Al-Sc compound Al3Sc (space group No. 221), random substitution of aluminum by silver, Al-site fraction 16%, overall site fraction 12.0/100, no phonons, direction-averaged / PBEsol + Kubo-Greenwood / ρ0 63.5 μΩ cm / specific residual resistivity of the defects ρ0/c 5.3 μΩ cm per % of sites
Mo (space group Im-3m), randomly placed Mg atoms on Mo sites, 3.0 per 100 lattice sites, atoms at rest, averaged over directions / r²SCAN + Kubo-Greenwood on PBEsol geometries / ρ0 16.4 μΩ cm / specific residual resistivity of the defects ρ0/c 5.5 μΩ cm per % of sites
a-Zr3Al, melt-and-quench structure, atoms held fixed / r²SCAN + Kubo-Greenwood on PBEsol geometries (remark: this method missed its lab check on glasses; a learned potential made the glass) / ρ_res 161 μΩ cm
Sc-Al compound Sc2Al (space group No. 194), random substitution of scandium by aluminum, Sc-site fraction 9%, overall site fraction 5.9/100, no phonons, direction-averaged / PBEsol + Kubo-Greenwood / ρ0 131 μΩ cm / specific residual resistivity of the defects ρ0/c 22 μΩ cm per % of sites
Ru-Al compound RuAl (space group No. 221), random substitution of ruthenium by nickel, Ru-site fraction 6%, overall site fraction 2.8/100, no phonons, direction-averaged / PBEsol + Kubo-Greenwood / ρ0 6.3 μΩ cm / specific residual resistivity of the defects ρ0/c 2.2 μΩ cm per % of sites
Ni3Al (space group Pm-3m), randomly placed Al atoms on Ni sites, 5.8 per 100 lattice sites, or 8% of the Ni sites, begun with parallel moments, atoms at rest, averaged over directions, two spin channels in parallel / r²SCAN + Kubo-Greenwood on PBEsol geometries (remark: the extrapolation to zero broadening is over 20% unsure; spin mixing could raise it; spin-orbit coupling, which is left out, would probably raise it; any ferromagnetism of this host is weak, and may not be real; this functional tends to overestimate metals' moments) / ρ0 47.0 μΩ cm / specific residual resistivity of the defects ρ0/c 8.1 μΩ cm per % of sites
Ir-Al compound IrAl (space group No. 221), random substitution of iridium by tungsten, Ir-site fraction 6%, overall site fraction 2.8/100, no phonons, direction-averaged / PBEsol + Kubo-Greenwood (remark: the extrapolation to zero broadening is over 20% unsure; spin-orbit coupling, which is left out, would probably raise it) / ρ0 42.7 μΩ cm / specific residual resistivity of the defects ρ0/c 15 μΩ cm per % of sites
Ni-Al compound NiAl (space group No. 221), random substitution of aluminum by titanium, Al-site fraction 6%, overall site fraction 2.8/100, no phonons, direction-averaged / LDA + Kubo-Greenwood on PBEsol geometries / ρ0 21.0 μΩ cm / specific residual resistivity of the defects ρ0/c 7.4 μΩ cm per % of sites
NiSi (nickel silicide) (space group No. 62), random substitution of nickel by copper, Ni-site fraction 24%, overall site fraction 12.0/100, no phonons, direction-averaged / PBEsol + Kubo-Greenwood (remark: a cell changed shape, which a film might not allow) / ρ0 15.5 μΩ cm / specific residual resistivity of the defects ρ0/c 1.3 μΩ cm per % of sites
a-Ru30Si45N25, melt-and-quench structure, atoms held fixed / PBEsol + Kubo-Greenwood (remark: the same calculation in r2SCAN missed its lab check on glasses; the true value may be far higher, owing to localization; glasses richer in Si come out far too low; quenched so fast that a real film may be bonded otherwise; a learned potential made the glass) / ρ_res 692 μΩ cm
Ta (space group No. 229), random substitution of tantalum by rhenium, mean over directions with stationary atoms, 12.0 defects for every 100 sites of the host lattice / r²SCAN + Kubo-Greenwood on PBEsol geometries / ρ0 11.6 μΩ cm / specific residual resistivity of the defects ρ0/c 0.97 μΩ cm per % of sites
Ru-Al compound Ru2Al3 (space group No. 139), site-exchange disorder, long-range order 0.50, with 1 for full order and 0 for random, initialized ferromagnetically, frozen ions, averaged over directions, 1/ρ = 1/ρ↑ + 1/ρ↓ / PBEsol + Kubo-Greenwood (remark: not checked against measurements; spin mixing could raise it; a cell changed shape, which a film might not allow; relaxed without spin) / ρ0 238 μΩ cm
TiSi (titanium silicide) (space group No. 62), site-exchange disorder, long-range order 0.75, with 1 for full order and 0 for random, initialized ferromagnetically, frozen ions, averaged over directions, 1/ρ = 1/ρ↑ + 1/ρ↓ / PBEsol + Kubo-Greenwood (remark: not checked against measurements; spin mixing could raise it; may be somewhat high, as the method gives the perfect crystal a resistivity too; the host has few or slow carriers, so it may be off severalfold; the lattice partly rebuilt itself on relaxing; a cell changed shape, which a film might not allow; relaxed without spin) / ρ0 185 μΩ cm
W (space group Im-3m), randomly placed Ni atoms on W sites, 12.0 per 100 lattice sites, atoms at rest, averaged over directions / r²SCAN + Kubo-Greenwood on PBEsol geometries / ρ0 62.3 μΩ cm / specific residual resistivity of the defects ρ0/c 5.2 μΩ cm per % of sites
Ru (space group No. 194), random substitution of ruthenium by zirconium, mean over directions with stationary atoms, 6.2 defects for every 100 sites of the host lattice / LDA + Kubo-Greenwood on PBEsol geometries / ρ0 27.5 μΩ cm / specific residual resistivity of the defects ρ0/c 4.4 μΩ cm per % of sites
amorphous W45Si30C25, melt-quenched, atoms at rest / r²SCAN + Kubo-Greenwood on PBEsol geometries (remark: this method missed its lab check on glasses; some light atoms bonded to each other; not fully relaxed; a learned potential made the glass) / ρ_res 234 μΩ cm
TiSi2 (titanium silicide) (space group No. 70), random substitution of titanium by rhodium, Ti-site fraction 9%, overall site fraction 2.9/100, no phonons, direction-averaged / r²SCAN + Kubo-Greenwood on PBEsol geometries / ρ0 114 μΩ cm / specific residual resistivity of the defects ρ0/c 40 μΩ cm per % of sites
a-W60Si15N25, melt-and-quench structure, atoms held fixed / r²SCAN + Kubo-Greenwood on PBEsol geometries (remark: this method missed its lab check on glasses; quenched so fast that a real film may be bonded otherwise; a learned potential made the glass) / ρ_res 191 μΩ cm
a-Ru30Si45O25, melt-and-quench structure, atoms held fixed / PBEsol + Kubo-Greenwood (remark: the same calculation in r2SCAN missed its lab check on glasses; the true value may be far higher, owing to localization; glasses richer in Si come out far too low; its elements have begun to separate, so it may depend on the cell's size; a learned potential made the glass) / ρ_res 747 μΩ cm
TaC (tantalum carbide) (space group No. 225), random substitution of tantalum by copper, Ta-site fraction 6%, overall site fraction 2.9/100, no phonons, direction-averaged / LDA + Kubo-Greenwood on PBEsol geometries / ρ0 33.1 μΩ cm / specific residual resistivity of the defects ρ0/c 11 μΩ cm per % of sites
ZrN (zirconium nitride) (space group No. 225), random substitution of nitrogen by boron, N-site fraction 24%, overall site fraction 12.0/100, no phonons, direction-averaged / LDA + Kubo-Greenwood on PBEsol geometries / ρ0 32.9 μΩ cm / specific residual resistivity of the defects ρ0/c 2.7 μΩ cm per % of sites
Rh (space group No. 225), random substitution of rhodium by arsenic, mean over directions with stationary atoms, 2.9 defects for every 100 sites of the host lattice / r²SCAN + Kubo-Greenwood on PBEsol geometries / ρ0 11.2 μΩ cm / specific residual resistivity of the defects ρ0/c 3.9 μΩ cm per % of sites
a-Rh50Ti50, melt-and-quench structure, atoms held fixed / PBEsol + Kubo-Greenwood (remark: the same calculation in r2SCAN missed its lab check on glasses; a learned potential made the glass) / ρ_res 180 μΩ cm
Ir (space group No. 225), random substitution of iridium by vanadium, mean over directions with stationary atoms, 12.0 defects for every 100 sites of the host lattice / LDA + Kubo-Greenwood on PBEsol geometries (remark: spin-orbit coupling, which is left out, would probably raise it) / ρ0 28.1 μΩ cm / specific residual resistivity of the defects ρ0/c 2.3 μΩ cm per % of sites